DFT-HSE06 predicts that Pb_{Ti} (site 3 of 3) in zirconium titanium nitride Zr2Ti5N7 (space group No. 166) (6.67% Pb doping) (remark: doubtful: the cells may differ in a second way, such as a distortion that only some of them made, so their differences needn't come from the stated change) has a density of states within about 0.4 eV of the Fermi level of 0.259 states/eV per atom.
r2SCAN+D3(BJ) predicts that Ag2RhI6 (space group R-3) has a density of states within about 0.4 eV of the Fermi level of 0.769 states/eV per atom.
HISS predicts that K substituting for Nb (8-fold site) in Nb5Si3 (space group P63/mcm) (1 in 20) has a density of states within about 0.4 eV of the Fermi level of 0.435 states/eV per atom.
DFT-HSE06 predicts that Mg substituting for W in hexagonal WC (space group P-6m2) (4.17% Mg) has a density of states within about 0.4 eV of the Fermi level of 0.167 states/eV per atom.
BEEF-vdW predicts that a neutral Mo vacancy in Mo3Se3I (space group R-3) (28-atom cell) has a density of states within about 0.4 eV of the Fermi level of 0.457 states/eV per atom.
DFT-HSE06 predicts that Bi_{Nb} in Cs2NbBr2I4 (space group No. 139) (sublattice concentration 1/4) has a density of states within about 0.4 eV of the Fermi level of 0.305 states/eV per atom.
DFT-r2SCAN gives a neutral S vacancy (site 1 of 2) in SnSTe (space group R3m) (24-atom cell) a density of states within about 0.4 eV of the Fermi level of 0.282 states/eV per atom.
DFT-HSE06 gives neutral S_{i} in Sc6Se5S (space group No. 12) (periodic cell with 36 atoms) a density of states within about 0.4 eV of the Fermi level of 0.311 states/eV per atom.